Ti3MoC3N(11-20) (R3m), slab thickness = 7.6 Å / HSE12s / calculated band gap: 0.00 eV
ordered MgTe0.75S0.25 (Amm2) / DD-r2SCANH / calculated band gap: 3.23 eV